Calculated properties

Q: What does PBE+D3(BJ) give for a two-dimensional crystal of ordered Sn0.5Ge0.5SSe (Pm) (2-layer) (remark: doubtful)?
A: The electron affinity is 5.42 eV.